Calculated properties

According to r²SCAN, LiMnBiF6 (space group P321) has a net magnetization of 0.56 Bohr magnetons per atom. According to PBE+U, monoclinic Ag1 Ge1 O5 V1 (space group C2/c) has a net magnetization of 0.00 Bohr magnetons per atom. At the WC level, tetragonal Fe1 Mn1 Nb2 (space group P4/mmm) shows a net magnetization of 0.21 Bohr magnetons per atom. At the r²SCAN level, tetragonal Al2 Ni1 Ti1 (space group I4/mmm) (+1.5% uniaxial deformation along [001]) shows a net magnetization of 0.48 Bohr magnetons per atom.